DFT results

1. titanium gold copper silicide (Ti₂AuCuSi₄) [P4̄m2], at 15 gigapascals: PBEsol a 3.533 angstrom, unit-cell edge length c 8.332 angstrom, calculated density 7.481 g cm⁻³, mean nearest-neighbour distance 2.513 angstrom, shortest Cu–neighbor distance in the first coordination shell 2.498 angstrom, longest center-to-vertex distance in the Cu coordination polyhedron 2.508 angstrom
2. K2Hf2O5 [Pnna], -2.25% biaxial strain in the (001) plane: PET-MAD-S 1.6 (machine-learned potential) atomic volume 14.7 Å3/atom